With r²SCAN, we obtain for gadolinium oxyfluoride [No. 129] a distance to the next valence band of its spin of 0.10 eV.

Calculations on Yb(SeO3)Cl [No. 62] with r²SCAN yield a distance to the next valence band of its spin of 0.00 eV.

With r²SCAN, we obtain for Ba3In2PuO9 [No. 164] a distance to the next valence band of its spin of 0.45 eV.

With r2SCAN+U, we obtain for LiYCoF6 [No. 102] a distance to the next valence band of its spin of 0.00 eV and a distance to the valence top of the other spin of 0.87 eV.

Calculations on Ni5HfO4(BO3)2 [No. 62] with r2SCAN+U yield a distance to the next valence band of its spin of 0.02 eV.

Calculations on NaHgMnCl5 [No. 15] with r2SCAN+U+rVV10 yield a distance to the next valence band of its spin of 0.00 eV.

Calculations on MnGeTeO6 [P312] with r2SCAN+U yield a distance to the next valence band of its spin of 0.02 eV.

Calculations on CoC2O4·2H2O [No. 15] with r2SCAN+U+rVV10 yield a distance to the next valence band of its spin of 0.00 eV.

With r2SCAN+U, we obtain for Mg14NiAlO16 [Pmmm] a distance to the next valence band of its spin of 0.83 eV.

Calculations on KPdF4 [No. 63] with r²SCAN yield a distance to the next valence band of its spin of 0.00 eV.

Calculations on MnSb2O6Se [C2/c] with r2SCAN+U yield a distance to the next valence band of its spin of 0.00 eV.

Calculations on KNpF6 [No. 225] with r²SCAN yield a distance to the next valence band of its spin of 0.52 eV and a distance to the valence top of the other spin of 2.86 eV.